Calculated properties

Within r²SCAN, FeCoNiB₃ [Pm] (remark: doubtful) is found to have a density of states within about 0.4 eV of the Fermi energy of 0.422 states/eV per atom, a spin polarization near EF of -6.71 % and a maximum atom-resolved spin moment of 1.800 Bohr magnetons.

Yttrium replacing niobium (7-fold site) in Nb₅Te₄ [I4/m] (1 in 15) was studied in HSE06 (remark: doubtful: the cells may differ in a second way, such as a distortion that only some of them made, so their differences needn't come from the stated change), where its density of states within about 0.4 eV of the Fermi energy equals 0.271 states/eV per atom.

ordered Sn₀.₁₂₅Ge₀.₈₇₅ [Imm2] was studied in optB88-vdW, where its density of states within about 0.4 eV of the Fermi energy equals 0.088 states/eV per atom.

A neutral magnesium monovacancy in Ca₅MgGa₂ [Fmmm] (32-atom cell) was studied in HSE12, where its density of states within about 0.4 eV of the Fermi energy equals 0.617 states/eV per atom.

Within r2SCAN+SOC, palladium replacing iridium in rutile iridium dioxide (1 in 8) is found to have a density of states within about 0.4 eV of the Fermi energy of 0.480 states/eV per atom.

Within vdW-DF3-opt2, fluorine replacing oxygen in anti-CdI2-type dititanium oxide [P3̄m1] (1 in 9) is found to have a density of states within about 0.4 eV of the Fermi energy of 0.451 states/eV per atom.

Within r²SCAN, a neutral germanium monovacancy (site 2 of 2) in Zr₂Ge [P31m] (27-atom cell) is found to have a density of states within about 0.4 eV of the Fermi energy of 0.699 states/eV per atom.

Within PBEsol, copper replacing rhodium in LaRhNiAl₂ [Cmme] (1 in 6) is found to have a density of states within about 0.4 eV of the Fermi energy of 0.685 states/eV per atom.

In6Bi2SbSe3 [C2/m] was studied in BEEF-vdW, where its density of states within about 0.4 eV of the Fermi energy equals 0.409 states/eV per atom.

Within AM05, Pb substituting for Sn in La9AlSn2 [P4/mmm] (1 in 4) is found to have a density of states within about 0.4 eV of the Fermi energy of 1.233 states/eV per atom.

Within r2SCAN-L, Bi substituting for Si in Y2Pd5Si2 [P4/mmm] (1 in 8) is found to have a density of states within about 0.4 eV of the Fermi energy of 0.343 states/eV per atom.

A neutral yttrium monovacancy (6-fold site) in Y₃Si₂ [P4/mbm] (30-atom cell) was studied in HSE06, where its density of states within about 0.4 eV of the Fermi energy equals 0.476 states/eV per atom.